Calculated properties

[r²SCAN+rVV10] cation-codoped polar orthorhombic ZrO2 containing Lu (3.12% of cation sites) and Ta (3.12% of cation sites), zero stress, one Zr30LuTaO64 special quasirandom structure (SQS): effective coordination number of O = 3.4, mean bond length of O = 2.142 Å
[r²SCAN+rVV10] vacancy-compensated In-doped Hf0.5Zr0.5O2 in the antipolar Pbca structure, 18.8% In on cation sites, 4.69% V_O on O sites, zero stress, one Hf13Zr13In6O61 special quasirandom structure (SQS): effective coordination number of O = 3.4, mean bond length of O = 2.140 Å
[r²SCAN+rVV10] cation-codoped polar orthorhombic HfO2 containing In (6.25% of cation sites) and Nb (6.25% of cation sites), zero stress, one Hf28In2Nb2O64 special quasirandom structure (SQS): effective coordination number of O = 3.4, mean bond length of O = 2.125 Å
[r²SCAN+rVV10] Sr-doped, O-deficient tetragonal Hf0.5Zr0.5O2 (P42/nmc) with Sr on 6.25% of cation sites and compensating vacancies on 3.12% of O sites, on a (111) polar-phase template at -2% epitaxial strain, in its own energetically favored orientation, one Hf15Zr15Sr2O62 quasirandom configuration (remark: the tetragonal cell is distorted, and is tetragonal only on average): effective coordination number of O = 3.4, mean bond length of O = 2.140 Å
[r²SCAN+rVV10] nonpolar orthorhombic Pbcn polymorph of HfO2 in which Al occupies 12.5% and Ti occupies 6.25% of the metal sites while vacancies on 3.12% of the O sites maintain electroneutrality, zero stress, one Hf26Al4Ti2O62 special quasirandom structure (SQS): effective coordination number of O = 2.8, mean bond length of O = 2.034 Å
[r²SCAN+rVV10] monoclinic (P21/c) ZrO2 with Y on 3.12% of the cation sites, Ga on 3.12% of the cation sites and compensating vacancies on 1.56% of the O sites, stress-free, one quasi-random Zr30YGaO63 cell: effective coordination number of O = 3.4, mean bond length of O = 2.136 Å
[r²SCAN+rVV10] Co-doped, O-deficient tetragonal Hf0.5Zr0.5O2 (P42/nmc) with Co on 6.25% of cation sites and compensating vacancies on 3.12% of O sites, zero stress, one Hf15Zr15Co2O62 special quasirandom structure (SQS): effective coordination number of O = 3.4, mean bond length of O = 2.140 Å
[r²SCAN+rVV10] monoclinic Hf0.5Zr0.5O2, space group P21/c, doped with aluminum (12.5% of cation sites) and containing 3.12% compensating oxygen vacancies, on a (111) polar-phase template at -2% epitaxial strain, in its own energetically favored orientation, one Hf14Zr14Al4O62 quasirandom configuration (remark: the monoclinic phase is strongly distorted): effective coordination number of O = 3.0, mean bond length of O = 2.068 Å